crystal	space group	system	theory	mean density of states in a window of roughly ±0.2 eV centred on E_F [states/eV per atom]
ordered Mg₀.₅Zn₀.₅Hf₀.₅Zr₀.₅	P4mm	(110) facet, film thickness 6.5 Å	HSE06 hybrid DFT	0.778